First-principles data

Mg8Ir2Ag (C2/m, #12) by DFT (r2SCAN) => optical absorption per unit volume of a small spherical particle in water between 400 and 700 nm 17 μm²/μm³, optical absorption per unit volume of a small spherical particle in water between 700 and 1350 nm 5.0 μm²/μm³
Ca2Ni3GaAs4 (P-4m2, #115) by DFT (r2SCAN) => optical absorption per unit volume of a small spherical particle in water between 400 and 700 nm 17 μm²/μm³, optical absorption per unit volume of a small spherical particle in water between 700 and 1350 nm 7.8 μm²/μm³